Simulation summary

We ran optB88-vdW on trigonal CdMgTe2 (P3m1) (pressure: 4 GPa) and found that its volume is 32.3 Å^3/atom.

When hexagonal TaGa (P63/mmc) is calculated with DFT-PBE, the volume is 22.6 Å^3/atom.

When Pt4S3Se3Te2 (Pm) (-0.8% uniaxial strain along [010]) is calculated with PET-OMat-S (machine-learned potential) (remark: doubtful: it relaxed to a cell whose proportions differ from the given one's by over 8%), the volume is 23.8 Å^3/atom.

We ran DFT-PBE on orthorhombic WHfO5 (Pmn21) and found that its volume is 14.5 Å^3/atom.